DFT results

transition-state theory on r2SCAN+rVV10 run on one Ru adatom on strained Cu(110) (εxx = εyy = +3%) (remark: not checked against measurements; the adatom is metastable, as it's lower once it enters or rearranges the surface; the prefactor is assumed, and may be tenfold off) finished: rate per path of exchange with a surface atom (25 °C) = 130000 s⁻¹, rate per path of exchange with a surface atom (100 °C) = 3.7e+06 s⁻¹, rate per path of exchange with a surface atom (250 °C) = 1.7e+08 s⁻¹, rate per path of exchange with a surface atom (400 °C) = 1.4e+09 s⁻¹